Crystal & Symmetry & Functional & Drude plasma frequency [eV] & RMS Fermi velocity [×10⁵ m/s] & ρλ [×10⁻¹⁶ Ω m²] & ħω_p,min [eV] & ħω_p (max) [eV] & Resistivity–mean free path product along the best axis [×10⁻¹⁶ Ω m²] \\
\hline
Sr2CuAg4Al5 & Amm2 & DFT-r2SCAN & 3.07 & 5.05 & 28.1 & 3.00 & 3.14 & 26.2 \\
Co₂IrPa & P4/mmm, No. 123 & DFT-r2SCAN & 5.06 & 5.30 & 11.6 & 5.00 & 5.10 & 11.2 \\
HfNTaZr₂ & P4/mmm, No. 123 & DFT-r2SCAN & 4.59 & 5.09 & 12.0 & 4.57 & 4.62 & 11.8 \\
Y2ScCu4Ge4 & Immm & DFT-r2SCAN & 3.20 & 5.92 & 30.3 & 2.43 & 4.01 & 21.0 \\
CaSi₂Zn₂ & P4/nmm, No. 129 & DFT-r2SCAN & 4.95 & 10.1 & 22.0 & 1.85 & 5.92 & 15.8 \\
CaGaOY₂ & P4/mmm, No. 123 & DFT-r2SCAN & 3.10 & 4.53 & 23.4 & 2.50 & 3.37 & 19.8 \\
AgO₆PtSb & P3̄1c, No. 163 & DFT-r2SCAN & 0.85 & 1.22 & 88.3 & 0.65 & 0.94 & 74.4 \\
OsSc₂Tl & P4/mmm, No. 123 & DFT-r2SCAN & 4.63 & 7.20 & 17.0 & 3.99 & 5.70 & 11.1 \\